Calculated properties

[PBEsol] monoclinic WMo2C3 in Cm, (0 1 0) facet, 5.8 Å thick film: surface formation energy = 3.88 J/m2
[PBE] trigonal BaCoO2 in P3_121 (remark: doubtful: it includes the strain energy of another functional's geometry): E_f = -1.73 eV atom⁻¹
[PBE] hexagonal Ir2GaPb in P-6m2, (11-20) facet, 5.9 Å thick film: average DOS within approximately ±0.2 eV of the Fermi level = 1.068 states/eV per atom
[PBE] AgCuCl2 in P3m1: θD from elastic constants = 141.0 K